Simulation summary

| formula | space group | system | functional | remark | result |
|---|---|---|---|---|---|
| the reaction CO* → C* + O* on Rh(111) precovered with 6.0 CO per nm² | - | 1.01 nm² cell | optB88-vdW//rev-vdW-DF2 | not checked against measurements | surface reaction energy ΔE, each adsorbate in its own cell 1.42 eV |
| polar orthorhombic (Pca21) HfO2 with 50% Zr on the cation sites, the dopants filling adjacent cation planes in turn, normal to the a axis | - | mechanically free, Hf16Zr16O64 cell, homogeneous polarization reversal along the pathway through the tetragonal polymorph | r2SCAN+rVV10 | this method missed its lab check; real films switch at far lower fields | E_c,int from the path's maximum slope, forward direction 14.8 MV/cm; intrinsic coercive field from the maximum slope of the switching path, backward 14.9 MV/cm |
| a-Si3N4 with 4.3 NH2/nm² and 4.3 NH/nm² | - | reaction Mo(CO)6 → MoC6O6(NH2)* (in which the surface's Si-N bond parts, with what it took from the surface in brackets) at a full inhibitor layer of CF3COOH (bound by CF3COOH + NH2* → C2O2F3* + NH3; 3.4 per nm²), less one molecule per cell,, cell footprint 1.16 nm², gas pressure set to 10 Pa | transition-state theory on HSE06-D3(BJ)//r2SCAN+rVV10 | not checked against measurements; its edge-sharing tetrahedra may be unusually reactive; one patch of a glass that a learned potential made; the slab has a lower form; with estimated vibrations | log10 of the rate constant from the adsorbed state in s⁻¹ at 250 °C -9.7 |
| gaseous RuCl2(OH) | - | name: dichloro(hydroxo)ruthenium | ωB97M-V//ωB97X-D3(BJ) | - | Ru 4d weight in the excess-electron MO of the relaxed anion 51 %; Cl 3p weight in the excess-electron MO of the relaxed anion 26 %; O 2p weight in the excess-electron MO of the relaxed anion 20 %; r_rms (added-electron orbital, anion at its optimized geometry) 1.8 Å |
| diamond cubic silicon | Fd-3m | strontium on a lattice site | hybrid DFT (HSE06) | not converged with the cell's size | ZPL energy for electron capture by the +1 charge state 0.65 eV; relaxation energy for electron capture in charge state +1 0.06 eV; peak emission energy E_em for electron capture at charge +1 (if radiative) 0.59 eV; emission bandwidth at 300 K for electron capture by a center of charge +1 0.13 eV |
| atomic rhodium adsorbed as a layer on Al/Rh-terminated RhAl(110) | - | slab cell with a surface area of 1.01 nm² | RPBE//rev-vdW-DF2 | not checked against measurements | average formation energy per adsorbate at a coverage of 1.0 nm⁻², relative to bulk Rh 0.76 eV; average formation energy per adsorbate at a coverage of 15.8 nm⁻², relative to bulk Rh 0.16 eV |
| gaseous SiCl3⁺ | - | singlet, cation of: silicon trichloride | ωB97X-D3(BJ) | - | net atomic charge of silicon in the Hirshfeld scheme 0.62 e; per-atom Cl Hirshfeld charge 0.13 e |
| gaseous RuF(OH) | - | name: fluoro(hydroxo)ruthenium | PBE0-D3(BJ)//ωB97X-D3(BJ) | not checked against measurements; a ground state's spin is unsure | ionization energy (adiabatic) 9.42 eV |
| YAl3N4 | Cm | interstitial F, an ordered alloy | DFT (r2SCAN) | - | QTAIM charge of the F atom with the defect in the -1 charge state -0.93 e |
| trimethylaluminum (TMA) adsorbed on clean Cu2O(111) | - | coverage 0.81 per nm², reacted: split into AlCH3 (on O), CH3 (on O) and CuCH3O (with CuO from the surface, unbound), 2 Al-C bonds opened | ωB97M-V//r2SCAN+rVV10 | not checked against measurements; counts from the monomer, though the vapour can be largely dimers; other products may be lower | reactive adsorption energy relative to the gas-phase molecule (negative = exothermic) -3.54 eV |
| amorphous In-Ga mixed oxide with a molar In-to-Ga ratio of 1:1 | - | In atom (bonded to 6 O; 3.41 Å from the defect) at interstitial H (charge +1; as a hydroxyl; nearest metals Ga at 2.5 Å, Ga at 2.7 Å, In at 2.7 Å, In at 2.7 Å and Ga at 2.8 Å) | LAK on r2SCAN geometries | such values missed their lab check, which had only other elements; a learned potential made the glass | nuclear quadrupole interaction constant C_Q(¹¹⁵In) 72 MHz |
| amorphous InGaZnO4 of low density (4.75 g/cm³) | - | O atom (bonded to 3 In and 1 Ga at 1.91 to 2.65 Å), defect-free, quenched sample 2 | DFT (r2SCAN) | such values missed their lab check; a learned potential made the glass | C_Q (e²qQ/h) of ¹⁷O 4.31 MHz; asymmetry parameter η of the electric field gradient tensor 0.44 |
| Al (aluminum) | Fm-3m | cleavage through a sheet of Ni on Al sites in the (111) plane, Ni coverage 3.63 atoms nm⁻² or 1 per 4 primitive 1×1 cells, no net cell charge, cleavage through a 2.30 Å interlayer gap | DFT (r2SCAN) | - | unrelaxed separation energy at an opening displacement of 0.25 Å 0.184 J/m2; unrelaxed separation energy at an opening displacement of 0.45 Å 0.478 J/m2; unrelaxed separation energy at an opening displacement of 0.5 Å 0.557 J/m2; unrelaxed separation energy at an opening displacement of 0.65 Å 0.793 J/m2; unrelaxed separation energy at an opening displacement of 0.9 Å 1.140 J/m2; unrelaxed separation energy at an opening displacement of 1.4 Å 1.601 J/m2 |
| Cu | Fm-3m | Al-Si pair (Al on Cu's site and Si on Cu's site), 108-site supercell | DFT (r2SCAN) | - | Al–Si distance in the lowest-energy configuration found 4.40 Å |
| wurtzite zinc(II) oxide | P63mc | zinc vacancy defect paired with substitutional gallium on the zinc site, charge -1, atom: O with 1 Ga at 1.81 Å and 2 Zn at 1.92 to 1.93 Å, 1.8 Å from the defect | PBEsol ΔSCF on r2SCAN geometries | such values missed their lab check | change in oxygen 1s binding energy from its perfect-crystal value -0.59 eV |
| GaN with dual cation substitution by Mg (25%) and Ti (25%) in the layered-hexagonal (h-BN-type) phase, layers held planar | - | fully relaxed, single Ga24Mg12Ti12N48 SQS | DFT (r2SCAN) | not checked against measurements | a-axis lattice parameter 3.426 Å; c lattice parameter 4.439 Å |